Simulation summary

Calculations on the Co$_{5}$B$_{16}$(001) surface in Pmma (top layer B, then 2 Co, half a plane of B and 2 B) with DFT-r2SCAN yield a surface energy γ of 2.62 J m-2.
Calculations on the (110) surface of PuPt in Cmcm (ending in Pu over Pt) with DFT-r2SCAN yield a surface energy γ of 1.30 J m-2.
Calculations on a (10-11) slab of Sr₆BiAl(BO₃)₆ in R-3, No. 148 (top layer a half layer of AlO₂, then O) with DFT-r2SCAN yield a surface energy γ of 1.25 J m-2.
Calculations on the Rb$_{2}$Pd$_{3}$Se$_{4}$(001) surface in Fddd (top layer Rb, then 2 Se) with r2SCAN+rVV10 yield a surface energy γ of 0.19 J m-2.